Crystal & Symmetry & System & Theory & Spin density integrated over the atom's Voronoi cell [electrons] & Ns↑ − Ns↓ in the atom's PAW sphere [electrons] & Atomic d spin population ρd (PAW sphere) [electrons] \\
\hline
HZO & Pc & complex of Al incorporated on the Hf sublattice and Ta incorporated on the Hf sublattice (Al_Hf–Ta_Hf), polar orthorhombic phase, Hf and Zr in alternate (001) planes, charge -1, spin 1/2, about C1 symmetry, nucleus: Zr with 7 O at 2.02 to 2.31 Å, 3.43 Å from the atom with the most spin & HSE06 & 0.010 & 0.002 & 0.008 \\